First-principles data

At the CCSD(T)//ωB97X-D3(BJ) level, the reaction AlCl2(SH)(g) + e⁻ → AlCl2⁺(g) + SH⁻(g) + e⁻ (remark: not checked against measurements) shows an Eth (thermochemical, 0 K) of 9.58 eV.